{"compound": "Cd2WGeO6", "space_group": "R3, No. 146", "method": "PET-MAD-S 1.6 (machine-learned potential)", "volume [Å³/atom]": 12.8}
{"compound": "Ruddlesden-Popper Sr2SnO4", "space_group": "I4/mmm", "system": "-1.5% biaxial strain in the (001) plane", "method": "rigid-ion Morse (force field)", "volume [Å³/atom]": 14.7}